Simulation summary

When L12 ZrIr3 (Pm-3m) is calculated with RPBE+SOC, the mean density of states in a window of roughly ±0.2 eV centred on E$_{F}$ is 0.681 states/eV per atom and the avg. Fermi velocity v$_{F}$ is 4.983 10⁵ m/s. We ran PBE on cubic ScAs (scandium arsenide) (Fm$\bar{3}$m) (lattice parameters set to ScP values) and found that its mean density of states in a window of roughly ±0.2 eV centred on E$_{F}$ is 0.135 states/eV per atom, its free-carrier plasma energy averaged over all directions is 3.355 eV and its direction-averaged resistivity scaling figure of merit (ρ$_{0λ}$) is 33.97 10⁻¹⁶ Ω m². When Hf2MoNbN4 (I-4m2) is calculated with vdW-DF2, the mean density of states in a window of roughly ±0.2 eV centred on E$_{F}$ is 0.553 states/eV per atom. We ran LDA on hexagonal TiNbAlC (titanium niobium aluminum carbide) (P$\bar{6}$m2) and found that its mean density of states in a window of roughly ±0.2 eV centred on E$_{F}$ is 0.337 states/eV per atom.